DFT results

| Formula | Symmetry | Method | Theoretical minimum vertical band gap [eV] |
|---|---|---|---|
| orthorhombic TlHBr | Immm | DD-r2SCANH | 4.593 |